DFT (r2SCAN) run on a regular Si-Si bond near the interface of SiO2 on Si(001) (model 2), 1.9 Å into the Si from interface 1 (remark: one site in one model; one charge is only metastable; the same calculation in HSE06 missed its lab check) finished: thermodynamic transition level ε(+2/+1) relative to the Si valence band maximum = -0.25 eV, thermodynamic transition level ε(+2/0) relative to the Si valence band maximum = -0.91 eV, thermodynamic transition level ε(+1/0) relative to the Si valence band maximum = -1.56 eV
hybrid DFT (HSE06) run on near-interface H interstitial in Si4O5N2/Si(001), distance to interface 1 = 4.3 Å, in a-Si4O5N2, CN(N) = 1 at q = +1, CN(Si) = 1 at q = -1 (remark: one site in one model; one charge is only metastable; this method missed its lab check) finished: thermodynamic transition level ε(+1/0) relative to the Si valence band maximum = 1.74 eV, thermodynamic transition level (+1/0), energy below the conduction band minimum of Si = -0.62 eV, trap energy E_T − E_V for the +1/0 transition, with respect to the a-Si4O5N2 valence band = 4.10 eV, E_CBM(a-Si4O5N2) − ε(+1/0) = 1.90 eV, thermodynamic transition level ε(0/-1) relative to the Si valence band maximum = -0.43 eV, thermodynamic transition level (0/-1), energy below the conduction band minimum of Si = 1.56 eV
DFT (r2SCAN) run on near-interface H interstitial in Si3N4/Si(001), distance to interface 2 = 4.3 Å, in a-Si3N4, CN(N) = 1 at q = +1, CN(Si) = 1 at q = -1 (remark: one site in one model; the same calculation in HSE06 missed its lab check) finished: thermodynamic transition level ε(+1/-1) relative to the Si valence band maximum = 0.70 eV
TASK run on an O vacancy near the interface of Al2O3 on Si(001), 3.8 Å into the amorphous Al2O3 from interface 2, the lower (001) face of Si against Al2O3, at a site bonded to 3 Al (remark: one site in one model; one charge is only metastable; includes a wider rearrangement of the stack; not converged with the cell's size; the same calculation in HSE06 missed its lab check) finished: thermodynamic transition level ε(+1/0) relative to the Si valence band maximum = -0.04 eV
hybrid DFT (HSE06) run on N dangling bond (backed by two Si) near the interface of Si2N2O on Si(001), 0.4 angstroms inside the Si2N2O (amorphous) from interface 1 (remark: one site in one model; one charge is only metastable; the defect moves or rebonds away from this site; a nearby site is lower; a lower state of another sort isn't counted; this method missed its lab check) finished: thermodynamic transition level ε(0/-1) relative to the Si valence band maximum = 1.60 eV
hybrid DFT (HSE06) run on interstitial hydrogen near the interfaces of a ZrO2/SiO2 bilayer dielectric on Si(001), 1.0 Å into the Si from interface 1, the upper (001) face of Si against SiO2, bonded to 2 Si at charge +1, bonded to 1 Zr at charge -1 (remark: one site in one model; one charge is only metastable; a lower state of another sort isn't counted; its depth differs with its charge; this method missed its lab check) finished: thermodynamic transition level ε(0/-1) relative to the Si valence band maximum = -0.84 eV, thermodynamic transition level (0/-1), energy below the conduction band minimum of Si = 1.96 eV, trap energy E_T − E_V for the 0/-1 transition, with respect to the a-SiO2 valence band = 3.13 eV, E_CBM(a-SiO2) − ε(0/-1) = 4.34 eV, trap energy E_T − E_V for the 0/-1 transition, with respect to the a-ZrO2 valence band = 2.25 eV, E_CBM(a-ZrO2) − ε(0/-1) = 2.81 eV
hybrid DFT (HSE06) run on Si dangling bond with three Si back-bonds in the near-interface region of Si(001) covered by HfO2, at a depth of 0.7 Å in Si, measured from interface 2 between its lower (001) face and HfO2 (remark: one site in one model; this method failed its lab check) finished: thermodynamic transition level ε(0/-1) relative to the Si valence band maximum = 0.05 eV, thermodynamic transition level (0/-1), energy below the conduction band minimum of Si = 1.08 eV, trap energy E_T − E_V for the 0/-1 transition, with respect to the a-HfO2 valence band = 2.91 eV, E_CBM(a-HfO2) − ε(0/-1) = 2.64 eV
TASK run on a Si dangling bond (backed by two Si and one O) near the interface of HfO2/SiO2 on Si(001), 0.6 Å into the Si from interface 1, the upper (001) face of Si against SiO2 (remark: one site in one model; one charge is only metastable; the same calculation in HSE06 failed its lab check) finished: thermodynamic transition level ε(0/-1) relative to the Si valence band maximum = 1.27 eV
DFT (r2SCAN) run on silicon dangling bond with three silicon back bonds near the interface of Al2O3 on SiO2/Si(001), at a depth of 0.7 Å in Si, measured from interface 4 between its lower (001) face and SiO2 (remark: one site in one model; the same calculation in HSE06 failed its lab check) finished: thermodynamic transition level ε(0/-1) relative to the Si valence band maximum = 0.62 eV
TASK run on O vacancy near the interface of Hf0.5Zr0.5O2/SiO2 on Si(001), 2.6 Å into the amorphous SiO2 from interface 3, the second interface of SiO2 with Hf0.5Zr0.5O2, at a site bonded to 1 Hf + 1 Si (remark: one site in one model; the same calculation in HSE06 missed its lab check) finished: thermodynamic transition level ε(+2/+1) relative to the Si valence band maximum = 0.06 eV, thermodynamic transition level ε(+1/0) relative to the Si valence band maximum = 0.17 eV